{"compound": "Pd3In", "space_group": "Pm-3m", "system": "Sc substituting for Pd, 1 in 24", "method": "HSE06 hybrid DFT", "electronic density of states near the Fermi level (within about 0.4 eV) [states/eV per atom]": 0.333}
{"compound": "Ta6PdRhPt4", "space_group": "I4/mmm", "method": "optB86b-vdW", "electronic density of states near the Fermi level (within about 0.4 eV) [states/eV per atom]": 0.642}